formula; system; functional; remark; result
bare Cu(100); "C atom (in C5H5; bonded to H and 2 C, and to Cu of the surface; one of 4 alike) of reacted MgCp2 (split into C5H5Mg (on Cu) and C5H5 (on Cu)), coverage 0.99 per nm²"; r2SCAN on r2SCAN+rVV10 geometries; other products may be lower; "Bader charge of C (ground state) -0.18 e; Bader charge of C (with the core hole, counting its charge) -1.26 e; adsorbate's gain of Bader electrons with the core hole (which overstates the charge transfer) 0.68"
excess carbon atom in a-Ta50C25N25; in one cell, at the highest saddle of the easiest endless path, with nearby atoms C 1.33, Ta 1.96, Ta 2.23, Ta 2.34 Å away; r²SCAN; a learned potential made the glass; "Bader charge of C -1.21 e; rough partial volume of C 10.6 Å³; largest displacement of a host atom (one of Ta) 0.69 Å"